First-principles data

Q: What does r2SCAN meta-GGA give for YIr3Al2 (space group P6/mmm)?
A: The mean net atomic charge of Y from Bader analysis is 1.86 e, the mean net atomic charge of Ir from Bader analysis is -2.00 e and the mean net atomic charge of Al from Bader analysis is 2.07 e.

Q: What does r²SCAN+rVV10 shifted to the HSE06 gap give for TlSbO2 (space group C2/c)?
A: The long-wavelength refractive index is 2.30, the ε∞ is 5.30, the refractive index at 589 nm is 2.44, the long-wavelength Δn is 0.158, the Δn at 589 nm is 0.199 and the direct optical absorption onset E_onset at 1 μm⁻¹ is 3.29 eV.

Task: estimate the r2SCAN meta-GGA result for RhPdGaAl (space group P4mm).
Answer: Al NQCC (absolute value) 0.151 MHz and position of the highest-frequency peak in the aluminum NQR spectrum 0.045 MHz

Q: What does r²SCAN+rVV10 give for Sr2SnSe3 (space group Immm)?
A: The Pugh's ratio B/G is 1.75, the longitudinal speed of sound is 4.17 km s⁻¹, the shear wave velocity is 2.38 km s⁻¹, the average sound speed v_avg is 2.64 km s⁻¹, the θD is 255 K and the κph,min is 0.52 W m⁻¹ K⁻¹.

Q: What does r2SCAN meta-GGA give for β-K2SO4-type Rb2MoO4?
A: The ΔE(VB1–VB2) is 0.00 eV.

Task: estimate the r2SCAN meta-GGA result for Cu2TiTe3 (space group C2/m).
Answer: Vzz(Ti) -2.78 ×10²¹ V/m², EFG asymmetry parameter η at the Ti site 0.08, Ti NQCC (absolute value) 16.6 MHz and position of the highest-frequency peak in the titanium NQR spectrum 3.55 MHz

Task: estimate the r2SCAN meta-GGA result for MgPtBi (space group F-43m).
Answer: abs. cross section per particle volume (small sphere in water, 400–700 nm) 15 μm²/μm³ and abs. cross section per particle volume (small sphere in water, 700–1350 nm) 12 μm²/μm³

As measured, CsTbGeS4 (orthorhombic) has a density of 4.282 g/cm³ (single crystal, calculated from X-ray cell).
Task: estimate the r²SCAN+rVV10 result for CsTbGeS4 (space group P21) (remark: 4f levels left out).
Answer: formation energy relative to the convex hull 0.0 meV/atom and crystallographic density Dx 4.30 g/cm3